First-principles data

compound; space group; case; theory; remark; result; measured
monoclinic RhBi2; -; -; hybrid DFT (HSE06); doubtful: it includes the strain energy of another functional's geometry; ΔEf -0.35 eV atom⁻¹; -
Sr2Bi2O2S3; #12; -; SOGGA11; doubtful: it includes the strain energy of another functional's geometry; ΔEf -1.25 eV atom⁻¹; -
Zn4RuO6; #167; -; DFT (r2SCAN); -; average volume per atom 11.7 A^3/atom; -
TaRhNiCu; I-4m2; -; DFT (r2SCAN); -; ΔEf -0.36 eV atom⁻¹; -
V4Ru4Ir5; I4/m; -; DFT-PBEsol; -; "electronic DOS in a window of about ±0.4 eV centered on the Fermi energy 0.919 states/eV per atom; Voigt–Reuss–Hill shear modulus 156.8 GPa; polycrystalline Young's modulus (Hill) 403.1 GPa; C11 486.8 GPa; C12 208.7 GPa; C13 240.8 GPa"; -
Mg2Cd2Hg4Te7Se; #107; -; DFT-PBEsol; -; ΔEf -0.29 eV atom⁻¹; -
Ca2Ir4NiP3; #115; neutral O interstitial (O_i), 30-atom cell; r2SCAN+rVV10; -; electronic DOS in a window of about ±0.4 eV centered on the Fermi energy 0.515 states/eV per atom; -
ordered InSe0.75S0.25; #25; neutral S antisite on the Se site (SSe) (site 3 of 3), 32-atom cell; HSEsol; -; "theoretical largest energy gap near the Fermi level 1.168 eV; theoretical energy separation between the highest filled and lowest empty states 1.168 eV"; -
Ba2SbSnP; #11; (1 0 0)-oriented surface, 22.1 Å film; DFT-PBEsol; -; ionization potential 2.89 eV; -
ilmenite-type LiNbO3; R-3; Gd substituting for Nb, 1 in 8; SOGGA; -; "theoretical largest energy gap near the Fermi level 3.436 eV; theoretical energy separation between the highest filled and lowest empty states 3.436 eV"; undoped LiNbO3 (trigonal, R3c): band gap 4.2 eV (single crystal)
LaIn; -; (110)-oriented film, about 14 Å thick; hybrid DFT (HSE06); -; work function Φ 3.18 eV; -
CsRbCdPb; #40; -; HSE12s; -; theoretical electronic band gap 0.44 eV; -
chalcopyrite MgSiP2; #122; Ta replacing Mg (TaMg), 1 in 10; hybrid DFT (HSE06); -; "theoretical largest energy gap near the Fermi level 1.175 eV; theoretical energy separation between the highest filled and lowest empty states 0.222 eV; total magnetization of the cell 1 Bohr magnetons; maximum atom-resolved spin moment 0.532 Bohr magnetons"; undoped MgSiP2 (chalcopyrite, I-42d): band gap 2.03 eV
Hf2Zr4Nb2CN7; #12; close pair; DFT (r2SCAN); -; electronic DOS in a window of about ±0.4 eV centered on the Fermi energy 0.348 states/eV per atom; -
stannite Cu2ZnGeSe4; I-42m; Mg substituting for Zn, 1 in 4; DFT (r2SCAN); -; "lattice parameter a 5.616 Å; cell parameter along the c axis 11.15 Å; avg. dopant–NN distance (4 neighbors) 2.562 Å; change in cell volume per atom 0.948 %"; -
InGa3Se3S; #160; neutral missing Ga atom (VGa) (next to 1 Ga and 3 Se), 32-atom cell, from the pure elements; mBEEF; doubtful: it includes the strain energy of another functional's geometry; ΔEf 2.95 eV; -